Calculated properties

| Compound | Symmetry | Case | Method | Hole mass (harmonic mean over directions) [m_e] |
|---|---|---|---|---|
| ordered GeS0.5Se0.5 | Pmc2_1, #26 | atomically thin sheet, 4-layer slab | GLLB-SC | 0.470 |